Calculated properties

compound; symmetry; case; theory; remark; result
YN0.5S0.5; Fm-3m; random alloy; DFT-r2SCAN; -; "mean nearest-neighbour Y–N distance 2.52 angstrom; mean nearest-neighbour Y–S distance 2.73 angstrom"
Zr2Pt2GaBi; I-42d; Bi vacancy; r2SCAN with HSE06 band edges; further charges may be stable; emission bandwidth at 300 K for hole capture by a center of charge -1 0.17 eV